Calculations on the reaction Ru(cymene)(tmm)(g) + 4 H2(g) → Ru(s) + 7 C2H4(g) (cymene: p-cymene, tmm: trimethylenemethane) with RPBE//rev-vdW-DF2 (remark: this method missed its lab check, putting depositions too far uphill) yield a reaction energy without zero-point or thermal corrections of 0.59 eV, a ΔG_rxn (200 °C, each gas at 1 bar) of -1.46 eV, a ΔG_rxn (300 °C, each gas at 1 bar) of -1.94 eV and a ΔG_rxn (400 °C, each gas at 1 bar) of -2.41 eV.
Calculations on an unsupported 0.77-nm-thick nanosheet with (100) faces, made of Ir in Fm-3m (slab of 4 atomic layers, ordered F adlayer (6.7 atoms/nm²) on the top surface, 300 K, transport along [001]) with PBEsol + non-self-consistent spin-orbit coupling on rescaled r²SCAN geometries (remark: not checked against measurements) yield a ballistic-limit G/W (chemical potential shift Δμ = -0.2 eV) of 13.5 G₀/nm, a ballistic-limit G/W (chemical potential shift Δμ = -0.1 eV) of 13.1 G₀/nm, a ballistic-limit G/W (chemical potential shift Δμ = +0.1 eV) of 13.1 G₀/nm and a ballistic-limit G/W (chemical potential shift Δμ = +0.2 eV) of 11.8 G₀/nm.
With DD-r²SCAN, we obtain for Ta on Hf's site in HfO2 in Pca21 (net spin 0 μB at charge -3 and 1 μB at charge -4) a (3-/4-) CTL above the VBM of 5.95 eV and a (3-/4-) CTL below the CBM of 0.93 eV.
With ωB97M-V//ωB97X-D3(BJ), we obtain for gaseous SbH2(NMe2) (name: (dimethylamido)dihydridoantimony) (remark: not checked against measurements) a vertical ionisation energy (VIE) of 8.29 eV and an adiabatic ionization energy (AIE) of 7.59 eV.
Calculations on Al-site C next to interstitial O in sapphire (Al2O3) (charge +2, spin 1/2, about C1 symmetry, nucleus: O with 4 Al at 1.84 to 2.10 Å, 2.27 Å from the atom with the most spin) with r²SCAN on HSE06 geometries yield a quadrupolar coupling constant χ of oxygen-17 of 2.56 MHz and a N↑ − N↓ in the atom's Voronoi cell of 0.096 electrons.
Calculations on hexafluorobutadiene adsorbed on bare W(110) (molecular adsorbate, areal density 0.88 nm⁻²) with r²SCAN+rVV10 (remark: at best metastable, as a reacted form is lower in r2SCAN+rVV10) yield a shortest bond from adsorbate F to surface W of 2.24 Å, a shortest bond from adsorbate C to surface W of 2.19 Å, a largest change in C-F bond length on adsorption of 0.193 Å and a maximum adsorption-induced C–C bond length change of 0.180 Å.
Calculations on O⁻ production by DEA to gas-phase MoO(OH)2 with Mo(OH)2 as the neutral fragment with ωB97M-V//ωB97X-D3(BJ) (remark: not checked against measurements; a ground state's spin is unsure) yield a 0 K thermochemical threshold energy of 5.16 eV.
Calculations on a surface Zn atom (bonded to 4 O; 1.4 Å below the adsorbate-free surface's top heavy atom) beside reacted SiH2I2 (split into H2ISi (on O) and I (on Zn)) on bare a-InGaZnO4 surface (surface coverage 0.86 nm⁻²) with HSE06 ΔSCF on r²SCAN+rVV10 geometries (remark: its lab check passed, but had no case like this; one small patch, and a learned potential made the glass; its calibration, in a metal, may not carry over; other products may be lower) yield an EB(Zn 2p3/2) (adsorbate-free surface E_vac = 0, calibrated to one experimental line) of 1027.46 eV.
Calculations on an ordered monolayer of the silanetriol C11H24O3Si (O-H* + R-Si(OH)3 → O-Si(OH)2R* + H2O, R = undec-10-enyl) on α-cristobalite SiO2(101) surface with 4.9 single silanol groups per nm² (4.9 × 10¹⁴ molecules/cm², 2 per cell) with rev-vdW-DF2 (remark: not checked against measurements; the silanes aren't cross-linked) yield a ΔE_rxn per molecule (vs uncoated surface + gas, negative if favourable) of -1.46 eV and an area-normalized reaction energy with respect to the uncoated substrate and the vapor (negative values favorable) of -7.2 eV/nm².
Calculations on a C atom (bonded to 3 H, and to Ni of the surface) of intact adsorbed InMe3 on clean NiSi(010) slab (Miller indices referred to the Pnma cell with b shortest) (surface coverage 0.89 nm⁻²) with r²SCAN+rVV10 (remark: the thin slab distorts; the surface is metastable, as it has a lower form; partly dissociated, with a bond stretched by over 18%; at best metastable, as a reacted form is lower) yield a length of the shortest carbon–hydrogen bond of 1.09 Å, a longest C-H bond distance of 1.10 Å, a C(adsorbate)-Ni(surface) bond distance of 2.04 Å and a Δz above the uppermost heavy atom of the adsorbate-free surface of 2.2 Å.
With ωB97M-V//PBE0-D3(BJ), we obtain for the gas-phase reaction GeH3(OEt) → GeH4 + MeCHO (remark: not checked against measurements) a one-step enthalpic barrier at 298 K of 265.6 kJ mol⁻¹, a Gibbs free energy of activation at 298 K and 1 bar (one step) of 266 kJ mol⁻¹, a Gibbs free energy of activation at 500 K and 1 bar (one step) of 266 kJ mol⁻¹ and a Gibbs free energy of activation at 700 K and 1 bar (one step) of 266 kJ mol⁻¹.
With harmonic transition-state theory on rev-vdW-DF2, we obtain for the reaction Si3H8* → SiH3SiH2* + SiH3* on Si-terminated PtSi(011) (axes b < a < c) (remark: this method missed its lab check on barriers) a base-10 logarithm of the forward reaction rate constant in s⁻¹ at 200 °C of 6.4, a base-10 logarithm of the forward reaction rate constant in s⁻¹ at 300 °C of 7.5, a base-10 logarithm of the forward reaction rate constant in s⁻¹ at 400 °C of 8.2, a log10 of the reverse rate constant in s⁻¹ at 300 °C, per site at unit coverages of -5.8 and a log10 of the reaction probability per incident gas molecule at 300 °C of -5.1.
With ωB97X-D3(BJ), we obtain for gaseous GaMe(AsH3)⁺ (doublet, cation of: (arsine)(methyl)gallium) a zero-point vibrational energy of 1.639 eV.
Calculations on the gas-phase dissociative ionization e⁻ + AlMe2(dmae) → AlMe2⁺ + dmae + 2 e⁻ (dmae: 2-dimethylaminoethoxo) with ωB97M-V//ωB97X-D3(BJ) (remark: not checked against measurements) yield a 0 K thermochemical threshold energy of 11.95 eV.
Calculations on SiH3(NMe2) adsorbed on bare β-Si3N4(0001) (molecular adsorbate, areal density 0.67 nm⁻²) with ωB97M-V//r²SCAN+rVV10 (remark: not checked against measurements; the surface is metastable, as it has a lower form; at best metastable, as a reacted form is lower in r2SCAN+rVV10) yield a ΔE_ads (negative means binding) of -2.38 eV.
With HSE06 ΔSCF, we obtain for a Si atom (bonded to 3 O at 1.61 to 1.65 Å and 1 Si at 2.56 Å; 1.3 Å from the defect's centre; 1.5 Å into the amorphous SiO2 from the interface) at an O vacancy (charge 0; 0.2 Å into the amorphous SiO2 from the interface) in a stack of SiO2 on Si(001) (model 2) (remark: atoms' shifts narrowly missed their lab check; one small model of the interface; the frozen core made Si's shifts 12% too large in test molecules; includes this model's interface dipole) a Si 2p binding energy minus its mean over interior atoms of the silicon without the defect of 2.93 eV.
Calculations on the reaction WCl6(g) + 5 SiH2I2(g) → WSi2(s) + 3 SiCl2(g) + 10 HI(g), per WCl6 consumed with optB88-vdW//rev-vdW-DF2 (remark: this method missed its lab check, putting depositions too far uphill) yield a reaction energy without zero-point or thermal corrections of 6.83 eV, a ΔG_rxn (200 °C, each gas at 1 bar) of 1.73 eV, a ΔG_rxn (300 °C, each gas at 1 bar) of 0.79 eV and a ΔG_rxn (400 °C, each gas at 1 bar) of -0.15 eV.
With r²SCAN ΔSCF on r²SCAN+rVV10 geometries, we obtain for an O atom (in OH; bonded to H, and to Si of the surface; donating an H bond to O) of reacted H2O2 (split into 2 × OH (on Si)) on Si(100)-(2×1), with one F on each dimer atom (coverage 0.85 per nm²) (remark: not checked against measurements; other products may be lower) an O 1s binding energy shift relative to the O atom bonded to H and O in gas-phase H2O2 of -3.04 eV, an initial-state part of the O 1s shift (relative to O bonded to H and O in gaseous H2O2) of -0.27 eV and a final-state (screening) part of the O 1s shift (relative to O bonded to H and O in gaseous H2O2) of -2.77 eV.
Calculations on the gas-phase dissociation ZrCl3(O2CH)⁻ → ZrCl2(O2CH) + Cl⁻ with ωB97M-V//ωB97X-D3(BJ) (remark: not checked against measurements) yield an E_diss at 0 K of 2.60 eV.
With r²SCAN ΔSCF on r²SCAN+rVV10 geometries, we obtain for a surface Ru atom (bonded to 8 Al and 6 Ru; 2.1 Å below the surface's top heavy atom; one of 8 alike) of clean (110) surface of RuAl (remark: its lab check passed, but had no case like this; its calibration, in a metal, may not carry over) a Ru 3d5/2 core-level binding energy relative to EF (calibrated against one experimental peak) of 278.81 eV.
With r²SCAN-D4//ωB97X-D3(BJ), we obtain for the gas-phase dissociative electron attachment e⁻ + WO2H(OiPr) → WO2(OiPr) + H⁻ (remark: not checked against measurements) a 0 K thermochemical threshold energy of 2.74 eV.
With DFT-HSE06, we obtain for a vacancy of B in BN in F-43m (charge -1, spin 1, about Cs symmetry, nucleus: N with 3 B at 1.49 to 1.51 Å, 2.76 Å from the atom with the most spin) a PAW-sphere p spin population of the atom of 0.260 electrons.
Calculations on a Cl atom (in C10H9ClHf; bonded to Hf, and to 3 Mo of the surface) of reacted HfCp2Cl2 (split into C10H9ClHf (on Mo), H (on Mo) and Cl (on Mo)) on adsorbate-free Mo (110) facet (surface coverage 0.89 nm⁻²) with PBEsol ΔSCF on r²SCAN+rVV10 geometries (remark: not checked against measurements; other products may be lower) yield a core-level Cl 2p3/2 binding-energy shift (relative to Cl bonded to Hf in gaseous HfCp2Cl2, after adding the adsorbate-free surface's work function) of 0.26 eV.
Calculations on the Ge-Si bond-breaking step in wet etching of SiGe (modeled by the GeH2(SiH3)-SiH3 cluster) by liquid water (3 additional explicit water molecules, pure water, direct pathway without an adduct, not the lowest path found) with LC-ωPBE-D3(BJ)/SMD//B3LYP-D4 (remark: this method missed its lab check; ωB97M-V's barriers for Ge and SiGe are far above those from measured etch rates) yield a ΔG‡(25 °C, largest rise from reactants or any earlier minimum) of 200.2 kJ mol⁻¹.
With r²SCAN+rVV10, we obtain for one Ne atom in organosilicate glass (SiCOH) with 25% of the bridging O atoms replaced by CH2 (Si32C16O48H32 supercell) (transition state of the bottleneck hop in one glass model, through a ring of 8 Si, 2 C and 6 O, centred 2.15 Å from the closest atom of the undistorted host, tightest contact 2.24 Å from guest Ne to host H) (remark: the glass is a bond-switching model) a guest harm. vib. freq. (highest, glass fixed) of 260 cm-1 and a 2nd highest harmonic vibrational wavenumber of the guest in the rigid glass of 170 cm-1.
Calculations on a regular As-As bond with added F near the interface of Al2O3 on As-terminated In0.5Ga0.5As(001) (distance from interface 1 1.2 Å, within In0.5Ga0.5As, upper (001) face ending in As and adjoining Al2O3) with HISS (remark: one site in one model; the passivant doesn't stay bonded at the defect; includes a wider rearrangement of the stack; the same calculation in HSE06 missed its lab check) yield a 0/-1 CTL relative to the In0.5Ga0.5As VBM of 0.10 eV.
Calculations on an adlayer of TiCp on Si/Ti-terminated C54-TiSi2(131) (axes a < b < c) (1.11 nm² surface supercell) with rev-vdW-DF2 yield an eΦ at an adsorbate coverage of 3.6 per nm² of 3.81 eV, a mean net charge per adsorbate from Bader analysis, coverage 3.6 per nm² of 0.53 e, an eΦ at an adsorbate coverage of 4.5 per nm² of 3.35 eV and a mean net charge per adsorbate from Bader analysis, coverage 4.5 per nm² of 0.36 e.
With r²SCAN-D4//ωB97X-D3(BJ), we obtain for the appearance of F⁺ from gaseous RuO3F2 under electron impact (co-products: RuO3F + 2 e⁻) (remark: not checked against measurements; the double hybrid and the other functionals disagree) a 0 K thermochemical threshold energy of 19.80 eV.
With harmonic transition-state theory on RPBE//rev-vdW-DF2, we obtain for the reaction H2* → 2 H* on Pt(111) (remark: the path may rise further; probably too high; it probably has a faster way to split; only an estimate, as no saddle converged) a base-10 logarithm of the forward reaction rate constant in s⁻¹ at 200 °C of 10.9, a base-10 logarithm of the forward reaction rate constant in s⁻¹ at 300 °C of 11.1, a base-10 logarithm of the forward reaction rate constant in s⁻¹ at 400 °C of 11.2, a log10 of the reverse rate constant in s⁻¹ at 300 °C, per site at unit coverages of 7.9 and a log10 of the reaction probability per incident gas molecule at 300 °C of -1.4.
Calculations on the second intermediate in the aqueous cleavage of the Si-Ge bond of SiHF2-GeH3 (a cluster model of SiGe) by HF (3 further explicit waters, etchant at 1 mol/L, associative path; at this point: with the bond broken and a new group on the center) with B3LYP-D4/C-PCM yield a Si–Ge distance to the leaving group of 3.745 Å.
With ωB97X-D3(BJ), we obtain for gaseous TaOBr2⁻ (singlet, anion of: dibromooxotantalum) a distance between the tantalum and oxygen atoms of 1.719 Å, a Ta–Br distance (center to ligand) of 2.501 Å, a ∠Br–Ta–Br of 136 deg and a Br–Ta–O angle of 112 deg.
Calculations on a Hf atom (bonded to 6 O at 2.02 to 2.32 Å and 1 Hf at 3.73 Å; 2.1 Å from the defect's centre; 1.4 Å into the monoclinic HfO2 from the interface) at an O vacancy (charge 0; 1.8 Å into the monoclinic HfO2 from the interface) in a stack of (001)-oriented monoclinic HfO2 on amorphous SiO2 with PBEsol ΔSCF on HSE06 geometries (remark: atoms' shifts narrowly missed their lab check; one small model of the interface; the frozen core made Hf's shifts 21% too large in test molecules) yield a Hf 4f XPS chemical shift from the mean line inside the monoclinic HfO2 layer of the defect-free stack of -0.26 eV, an initial-state contribution to the Hf 4f core-level shift relative to the average line inside defect-free monoclinic HfO2 of 0.14 eV and a final-state relaxation contribution to the Hf 4f BE shift relative to the average for atoms inside pristine monoclinic HfO2 of -0.40 eV.